Computed values

Within HSE06, the O_N defect near the interface of Si₃N₄ with the polar faces of Al₀.₂₅Ga₀.₇₅N (4.1 Å deep in Al₀.₂₅Ga₀.₇₅N, measured from interface 1, its cation face (0001) adjoining Si₃N₄) (remark: one site in one model; shallow levels aren't counted) is found to have a stable charge across the gap of Al0.25Ga0.75N of 1 e.